Computed values

formula, space group, case, theory, remark, result
zincblende GaAs, "F-43m, #216", "iron in an interstitial position (Fe_{i}), spin-polarized, total moment 4 μB at charge state +2 and 3 μB at charge state +1, not the lowest-energy structure but a metastable one at charge state +1", HISS, "such barriers missed their lab check, and real ones can be far lower", "Marcus-theory energy barrier to electron capture, initial charge +2 2.07 eV; Marcus activation energy for hole capture by the defect in charge state +1 0.11 eV"
wurtzite GaN, -, "defect pair of fluorine in an interstitial position and lithium at the gallium position (F_{i}–Li_{Ga}), total magnetization (μB): 0 for q = +1, 1 for q = 0", DFT (r2SCAN), "the same atoms are lower as another defect; the spin is unsure; may be a broken-symmetry spin state; the carrier's state changes on the way, so the curve is extrapolated; the carrier changes its orbital on the way; one charge would lose its carrier to a band; from an extrapolated curve; such barriers missed their lab check, and real ones can be far lower", "Marcus-theory energy barrier to electron capture, initial charge +1 2.14 eV"
monoclinic Ga2O3, -, "niobium at the gallium position (Nb_{Ga}), Ga site, CN = 6 (O), d_avg = 2.00 Å, M = 0 μB (q = +2), 1 μB (q = +1)", hybrid DFT (HSE06), "such barriers missed their lab check, and real ones can be far lower", "Marcus-theory energy barrier to electron capture, initial charge +2 0.00 eV"
3C-SiC, -, "platinum at the silicon position (Pt_{Si}), total magnetization (μB): 1 for q = +1, 2 for q = 0", HISS, "the spin is unsure; the carrier changes its orbital on the way; such barriers missed their lab check, and real ones can be far lower", "Marcus-theory energy barrier to electron capture, initial charge +1 0.86 eV; Marcus activation energy for hole capture by the defect in charge state 0 0.95 eV"